Computed values

With DFT-r2SCAN, we obtain for dicalcium lead tetraoxide (Ca₂PbO₄) (Pbam, No. 55) a high-frequency dielectric constant ε_∞ (r2SCAN) of 4.27.
With DFT-r2SCAN, we obtain for PbHf₂O₆ (P4₂/mnm, No. 136) a high-frequency dielectric constant ε_∞ (r2SCAN) of 4.93.
Calculations on Ca₈TeS₇ (Fm-3m, No. 225) with DFT-r2SCAN yield a high-frequency dielectric constant ε_∞ (r2SCAN) of 4.79.
Calculations on B4C (P21/m) with DFT-r2SCAN yield a high-frequency dielectric constant ε_∞ (r2SCAN) of 6.78.
With DFT-r2SCAN, we obtain for Cu₂Mg₃S₄ (R-3m, No. 166) a high-frequency dielectric constant ε_∞ (r2SCAN) of 6.07.
With DFT-r2SCAN, we obtain for CaGaGeN₃ (Cc, No. 9) a high-frequency dielectric constant ε_∞ (r2SCAN) of 5.09.
Calculations on tellurium(VI) oxide (TeO₃) (Pnma, No. 62) with DFT-r2SCAN yield a high-frequency dielectric constant ε_∞ (r2SCAN) of 4.45.
With DFT-r2SCAN, we obtain for BiInHf₂O₈ (P2, No. 3) a high-frequency dielectric constant ε_∞ (r2SCAN) of 4.89.
With DFT-r2SCAN, we obtain for LuScO3 (R3c) a high-frequency dielectric constant ε_∞ (r2SCAN) of 4.20.
With DFT-r2SCAN, we obtain for LaYScAlO6 (P42) a high-frequency dielectric constant ε_∞ (r2SCAN) of 4.33.
Calculations on PbHfO4 (P2/c) with DFT-r2SCAN yield a high-frequency dielectric constant ε_∞ (r2SCAN) of 5.29.
Calculations on zinc-blende magnesium monosulfide with DFT-r2SCAN yield a high-frequency dielectric constant ε_∞ (r2SCAN) of 3.76. In the lab, MgS (rock salt, Fm-3m) shows an electronic permittivity of 5.1.
Calculations on Cu₂Mg₁₁S₁₂ (P-3m1, No. 164) with DFT-r2SCAN yield a high-frequency dielectric constant ε_∞ (r2SCAN) of 5.29.
Calculations on Li₄TeO₅ (P-1, No. 2) with DFT-r2SCAN yield a high-frequency dielectric constant ε_∞ (r2SCAN) of 3.19.
Calculations on PbMg2O4 (Imma) with DFT-r2SCAN yield a high-frequency dielectric constant ε_∞ (r2SCAN) of 3.83.